Simulation summary

Task: estimate the DFT-PBE result for HfZrGe2O8 [Cm] (remark: doubtful: it includes the strain energy of another functional's geometry).
Answer: mixing energy relative to ZrGeO4 and HfGeO4 in the C2/m structure 0.162 meV atom⁻¹